tetragonal TiW₃Cu₄ (space group I4mm); PET-MAD-S 1.6 (machine-learned potential); volume: 14.0 Å³/atom